Simulation summary

Q: What does PBEsol give for Pt migration along the Ti-terminated Ir(111)/TiN(111) coincidence interface (matched at 16:13 surface cells, rotated by 13.9°, TiN strained by 0.8% and 0.8%) (remark: the same calculation in r2SCAN missed its lab check; an idealized interface)?
A: The energy of the substitutional Pt above the most stable state of Pt there is 0.00 eV.

Task: estimate the PBEsol result for transgranular (lattice) diffusion of Pt in fcc Rh (remark: the same calculation in r2SCAN missed its lab check).
Answer: energy of the substitutional Pt above the most stable state of Pt there 0.00 eV and energy of the pair of substitutional Pt and a vacancy on Rh sites above the most stable state of Pt there 1.93 eV